First-principles data

mBJ gives Mg<sub>2</sub>Cd<sub>3</sub>ZnSe<sub>6</sub> in P2/m a theoretical smallest direct gap of 1.398 eV.
r²SCAN gives SrCaMgAl<sub>7</sub> in P-4m2 (2 GPa) a density of states within about 0.4 eV of the Fermi level of 0.231 states/eV per atom.
rev-vdW-DF2 gives Ge<sub>3</sub>SeS<sub>5</sub> in R3 an energy of formation of -0.29 eV per atom.
HSE06 predicts that Co<sub>3</sub>Pt<sub>4</sub>Cu<sub>5</sub> in P3m1 (ε_[11-20] = -0.75%, uniaxial) has a theoretical band gap of 0.00 eV.
PET-OMat-S (machine-learned potential) gives Co2SbO6 in P-31m a shear modulus (Hill average) of 108.4 GPa, a Young's modulus (Hill average) of 275.9 GPa, an elastic constant C11 of 337.2 GPa, an elastic constant C12 of 137.0 GPa, an elastic constant C13 of 147.3 GPa and an elastic constant C33 of 288.7 GPa.
MS-B86bl predicts that TaV<sub>2</sub>C<sub>2</sub> in Cmc2<sub>1</sub> has a theoretical band gap of 0.00 eV.
PET-MAD-S 1.6 (machine-learned potential) gives La<sub>2</sub>AsTe in Cmme a shear modulus (Hill average) of 30.99 GPa, a Young's modulus (Hill average) of 78.67 GPa, a Poisson's ratio (Hill average) of 0.269, a longitudinal speed of sound in a polycrystal of 3.960 km/s, a transverse speed of sound in a polycrystal of 2.226 km/s and an elastic Debye temperature of 232.6 K.
MS2 gives TiCoCuZn in F-43m a net moment of 0.39 μB per atom.